CaAg₂In in Fm-3m, #225 by DFT-PBEsol => volume 20.8 Å³/atom
ZrSe₂Br₂ in C2/m, #12 by HSE06+D3 => volume 28.4 Å³/atom